Simulation summary

r2SCAN+D3(BJ) predicts that S substituting for Se (site 4 of 6) in HfTaSe3Te (Pm) (1 in 12) has a unit-cell parameter a of 6.329 angstrom, a unit cell dimension b of 3.640 angstrom, a cell parameter along the c axis of 12.75 angstrom, an average distance from the dopant site to its 3 nearest neighbors of 2.494 angstrom and a change in cell volume per atom of -0.584 %. DFT-LDA predicts that a thin film exposing the (110) face of VCoSi (roughly 12 angstroms thick, using the ordered phase's crystallographic axes, outermost silicon atoms replaced by titanium) (remark: doubtful) has a workfunction of 4.26 eV. DFT (PBEsol) predicts that CGeSi4 (Imm2) (remark: doubtful) has an electronic DOS in a window of about ±0.2 eV centered on the Fermi energy of 0.082 states/eV per atom. rev-vdW-DF2 gives the (110) surface plane of B2 YRh (slab thickness = 4.8 Å) an electronic DOS in a window of about ±0.2 eV centered on the Fermi energy of 0.557 states/eV per atom. DFT (PBE) predicts that the (101) surface plane of BaCr2As2 (I4/mmm) (slab thickness = 3.9 Å) (remark: not the ground state) has a γ_surf of 0.82 J m⁻². DFT (PBEsol) gives the (001) surface of FeMoSi2 (P21) (9.4 Å film) a magnetization M of 0.34 μB/atom. DFT (r2SCAN) predicts that the (11-20) surface of Ba2N (R-3m) (7.9 Å film) (remark: doubtful) has an electronic DOS in a window of about ±0.2 eV centered on the Fermi energy of 0.336 states/eV per atom. PET-MAD-S 1.6+D3(BJ) (machine-learned potential) gives Hf3S4Se2 (C2/m) a bulk modulus of 30 GPa.